Calculations on chalcopyrite CdSiAs2 (I-42d) with r2SCAN yield an Eb (hydrogenic donor) of 5.6 meV, an effective donor Bohr radius aD of 93.4 Å and a static dielectric constant for point-charge screening of 13.8. With r2SCAN, we obtain for Zn2Ga4Se5S3 (P21) an Eb (hydrogenic donor) of 29.9 meV, an effective donor Bohr radius aD of 25.2 Å and a static dielectric constant for point-charge screening of 9.5. Calculations on Al2MgGeSb4 (I-42m) with r2SCAN+rVV10 yield an Eb (hydrogenic donor) of 28.4 meV, an effective donor Bohr radius aD of 19.7 Å and a static dielectric constant for point-charge screening of 12.9. With r2SCAN+rVV10, we obtain for CdPb2S3 (C2/m) an Eb (hydrogenic donor) of 1.0 meV, an effective donor Bohr radius aD of 95.4 Å and a static dielectric constant for point-charge screening of 71.9. Calculations on MgZn4Te5 (I-4) with r2SCAN+rVV10 yield an Eb (hydrogenic donor) of 20.5 meV, an effective donor Bohr radius aD of 36.5 Å and a static dielectric constant for point-charge screening of 9.6. With r2SCAN+rVV10, we obtain for Ca3GeSe3S (I-4) an Eb (hydrogenic donor) of 39.9 meV, an effective donor Bohr radius aD of 12.4 Å and a static dielectric constant for point-charge screening of 14.4. With r2SCAN, we obtain for MgCaS2 (Pmmn) an Eb (hydrogenic donor) of 36.3 meV, an effective donor Bohr radius aD of 11.5 Å and a static dielectric constant for point-charge screening of 17.5. Calculations on Ca2SnGeS4 (P31) with r2SCAN yield an Eb (hydrogenic donor) of 7.4 meV, an effective donor Bohr radius aD of 35.7 Å and a static dielectric constant for point-charge screening of 27.2. With r2SCAN, we obtain for ZnO (Cmmm) an Eb (hydrogenic donor) of 8.2 meV, an effective donor Bohr radius aD of 43.6 Å and a static dielectric constant for point-charge screening of 20.7. With r2SCAN+rVV10, we obtain for In2Se2S (I41/amd) an Eb (hydrogenic donor) of 10.9 meV, an effective donor Bohr radius aD of 49.7 Å and a static dielectric constant for point-charge screening of 13.3. Calculations on Pb2Na2TeSe2 (R-3m) with r2SCAN yield an Eb (hydrogenic donor) of 1.0 meV, an effective donor Bohr radius aD of 101.8 Å and a static dielectric constant for point-charge screening of 76.4. Calculations on Cu2B2SeS3 (C2) with r2SCAN yield an Eb (hydrogenic donor) of 73.4 meV, an effective donor Bohr radius aD of 10.5 Å and a static dielectric constant for point-charge screening of 9.3.